Simulation summary

Formula  Symmetry  Case  Method  Magnetic moment per atom [Bohr magnetons per atom]
Ni$_{2}$CoFe  No. 47  (110) surface, 4.0 Å slab  GGA-PBE  1.41
Zn$_{3}$MgCoO$_{5}$  No. 44  -  GGA-PBE  0.30